When the (11-20) surface of GeSi5 (P3m1) (3.9 Å film, hydrogen-capped) is calculated with DFT (PBE), the conduction band minimum below the vacuum level is 2.90 eV.
When B2AsSb (P3m1) is calculated with SevenNet-0+D3(BJ) (machine-learned potential), the mean atomic volume is 15.8 Å³/atom.
When GaAlSb2 (Cm) is calculated with DFT (PBE), the softest optical mode frequency at q = 0 (negative if unstable) is 44.82 1/cm.
We ran DFT (PBE) on a (100)-oriented surface of t-ZrO2 (9.0 Å film) and found that its conduction band minimum below the vacuum level is 2.15 eV. Experimentally, ZrO2 (phase not stated) has an electron affinity of 2.5 eV.
We ran r2SCAN meta-GGA on NiRuAl2 (P4/mmm) (remark: doubtful: the cell and its end members may not have kept one structure) and found that its formation energy referenced to the Pm-3m phases of RuAl and NiAl is -85.14 meV/atom.
When B substituting for C in Si3C (P-4m2) (1 in 8) is calculated with r2SCAN meta-GGA, the energy of substitution is -0.43 eV.
When PbCdTe2 (R-3m) is calculated with DFT (PBE), the mean atomic volume is 32.0 Å³/atom.
We ran r²SCAN+D3(BJ) on a neutral Te-on-Bi antisite (site 3 of 4) in Bi4Se3Te3 (Cm) (30-atom cell) and found that its theoretical widest gap in the density of states around E_F is 0.435 eV and its theoretical occupied-unoccupied gap is 0.000 eV.
We ran PET-OMat-S (machine-learned potential) on a Si dopant on an As site in B3 AlAs (1 in 16) and found that its energy of substitution is 1.78 eV.
We ran LAK on a neutral H interstitial defect in Cd2TiSnO6 (R3) (40-atom cell, from the pure elements) (remark: doubtful: it includes the strain energy of another functional's geometry) and found that its E_f is 1.46 eV.
We ran DFT-LDA on a neutral Ga-on-P antisite (next to 4 Al) in GaAl4P5 (Imm2) (30-atom cell) (remark: doubtful: the moment doesn't fit the electron count, so bands are partly filled on this k-mesh) and found that its M_tot per cell is 0.608 μ_B and its largest on-site spin moment is 0.081 μ_B.
We ran GLLB-SC on a 2D slab of BiSb3S3Te3 (Cm) (2 layers) and found that its theoretical smallest valence-to-conduction band gap at the same k-point is 0.589 eV.
We ran revTPSS on Zr2InC MAX phase (P63/mmc) and found that its near-Fermi-level density of states (DOS, window half-width ≈ 0.4 eV) is 0.333 states/eV per atom.
When a Se dopant on a Br site in RbPb2PBr2 (P-6m2) (25% Se) is calculated with DFT-LDA (remark: doubtful), the M_tot per cell is 0.002 μ_B and the largest on-site spin moment is 0.000 μ_B.
When Ga2Al2SbAs3 (R3m) is calculated with PET-MAD-S 1.6 (machine-learned potential), the formation energy is -0.43 eV/atom.
When rock-salt SnTe (Fm-3m) is calculated with DFT-LDA, the length of lattice vector a is 6.226 Å. In experiments on it, a = 6.298 Å (cubic).
When TiNbSi2 (Immm) is calculated with MACE-MPA-0 (machine-learned potential), the mean atomic volume is 15.2 Å³/atom.
We ran r²SCAN+rVV10 on a (110) film of AuGaAl (about 11 Å thick, with Sn for the outermost Al) and found that its near-Fermi-level density of states (DOS, window half-width ≈ 0.2 eV) is 0.340 states/eV per atom.
We ran DFT (PBE) on Cd3F2Br3Cl (Fmm2) and found that its formation energy referenced to the I4/mmm phases of Cd3F2Br4 and Cd3F2Cl4 is 0.557 meV/atom.
When a sheet of MgAl2H8 (P-3m1) (2 layers) is calculated with DFT-LDA, the cleavage energy is 0.44 J m-2.
When the (0001) surface of W3Mn (R-3m) (5.3 Å film) is calculated with DFT-LDA, the net magnetization is 0.18 Bohr magnetons per atom.
When a (010)-oriented surface of Al6P2As3Sb (Cm) (12.1 Å film) is calculated with SCAN, the theoretical smallest valence-to-conduction band gap at the same k-point is 1.787 eV.
When a (010)-oriented surface of Al2B3P5 (Cm) (5.1 Å film) is calculated with HSE06@PBE, the theoretical bandgap is 0.74 eV.
When a 2D slab of FeS (P4/nmm) (1 layer) is calculated with PBE+D3(BJ), the cleavage energy is 0.48 J m-2.